When tetragonal EuIr4In2Ge4 in I-42m is calculated with r2SCAN, the cell volume per atom is 19 Å^3/atom.